{"compound": "CuPt-ordered In₀.₅Ga₀.₅Sb", "method": "r2SCAN meta-GGA", "density of states within about 0.4 eV of the Fermi level [states/eV per atom]": 0.044}
{"compound": "Mg-Zn-In-Ga compound Mg₁₂Zn₂In₃Ga", "space_group": "P-6, hexagonal", "method": "r2SCAN meta-GGA", "density of states within about 0.4 eV of the Fermi level [states/eV per atom]": 0.361, "energy of mixing from Mg6ZnGa2 and Mg6ZnIn2 in the P-62m structure [meV/atom]": 0.657}
{"compound": "WOBr₂I₂", "space_group": "C2/m, monoclinic", "method": "rVV10", "density of states within about 0.4 eV of the Fermi level [states/eV per atom]": 0.303}
{"compound": "Ta-W-Mo compound TaWMo₂", "space_group": "P4/mmm, tetragonal", "system": "neutral Vac(Mo), supercell of 32 atoms", "method": "r2SCAN meta-GGA", "density of states within about 0.4 eV of the Fermi level [states/eV per atom]": 0.557}
{"compound": "Pd-Au-Ga compound Pd₃Au₃Ga₂", "space_group": "P-62m, hexagonal", "method": "DFT (PBEsol)", "density of states within about 0.4 eV of the Fermi level [states/eV per atom]": 0.368}
{"compound": "Sc-Al-Sn compound Sc₆AlSn", "space_group": "P4/mmm, tetragonal", "system": "Cd(Sn), substituted fraction x = 1/4", "method": "r2SCAN+SOC", "density of states within about 0.4 eV of the Fermi level [states/eV per atom]": 1.377}
{"compound": "Sr4Ca2Pt3Li3", "space_group": "P1", "method": "DFT (PBEsol)", "density of states within about 0.4 eV of the Fermi level [states/eV per atom]": 0.564, "energy of mixing from Sr2PtLi and Ca2PtLi in the R3m structure [meV/atom]": 0.945}
{"compound": "La2Pd4InGe3", "space_group": "P-4m2", "system": "neutral Pd-on-Ge antisite (4-fold site), 30-atom cell", "method": "r2SCAN meta-GGA", "density of states within about 0.4 eV of the Fermi level [states/eV per atom]": 0.598}
{"compound": "Mg-Rh-In compound MgRh₃In₂", "space_group": "P4/mmm, tetragonal", "system": "Cd(In), substituted fraction x = 1/8", "method": "DFT (PBEsol)", "density of states within about 0.4 eV of the Fermi level [states/eV per atom]": 0.330}
{"compound": "Y₂HfZrN₄ (yttrium hafnium zirconium nitride)", "space_group": "P2/m, monoclinic", "method": "r2SCAN meta-GGA", "density of states within about 0.4 eV of the Fermi level [states/eV per atom]": 0.223}
{"compound": "Sc-Ni-Au compound ScNi₂Au", "space_group": "P4/mmm, tetragonal", "method": "DFT-LDA", "remark": "doubtful", "density of states within about 0.4 eV of the Fermi level [states/eV per atom]": 0.379}
{"compound": "Sr-Au-Ag-Al compound Sr₂AuAg₃Al₄", "space_group": "P-4m2, tetragonal", "system": "neutral Srᵢ, supercell of 30 atoms", "method": "r2SCAN-L", "density of states within about 0.4 eV of the Fermi level [states/eV per atom]": 0.432}